First-principles data

At the r2SCAN+rVV10 level, perovskite SrTiO3 with 1 Ca for Sr in 8 formula units (stress-free, space group P1) (remark: not checked against measurements) shows an effective coordination number of Ca of 10.4, a largest Ca displacement magnitude u_max from ideal positions of 0.09 Å, a mean distance between titanium and its coordinating neighbours of 1.950 Å, a shortest Ti bond length of 1.905 Å, an effective coordination number of Ti of 5.9 and a largest Ti displacement magnitude u_max from ideal positions of 0.07 Å.

According to r2SCAN+rVV10, monoclinic Hf0.5Zr0.5O2, space group P21/c, doped with calcium (3.12% of cation sites) and containing 1.56% compensating oxygen vacancies (clamped to the polar phase's (111) plane at +3% biaxial strain, in its own lowest orientation, one quasi-random Zr16Hf15CaO63 cell) has an effective coordination number of Ca of 5.9, an average bond length l_av of Ca of 2.288 Å, an effective coordination number of Hf of 6.6, an average bond length l_av of Hf of 2.127 Å, an effective coordination number of Zr of 6.6 and an average bond length l_av of Zr of 2.141 Å.